Computed values

Crystal	Functional	Depth of the first electron [eV]	Optical depth of the first electron [eV]	Correlation energy U [eV]	Binding energy [eV]
fourfold vacancy beside two Sn in polar HfO2 at Δμ(O) = −3 eV	r2SCAN (Freysoldt)	2.54	3.94	-0.373	0.691